[DFT-r2SCAN] cubic double perovskite ReCrSr2O6: Curie temperature (Tc) = 691 K, MFA critical temperature Tc = 821 K, paramagnetic Curie temperature θp = 821 K, magnon band width = 231 meV [experiment: ReCrSr2O6 (double perovskite, I4/m): Curie temperature 635 K (76.7% B-site order)]
[r²SCAN+U] Sn2MnF11 (space group C2, No. 5): Curie temperature (Tc) = 11 K, MFA critical temperature Tc = 19 K, paramagnetic Curie temperature θp = 19 K, magnon band width = 5.0 meV, magnon stiffness constant D = 8.1 meV Å², micromagnetic exchange stiffness = 0.07 pJ/m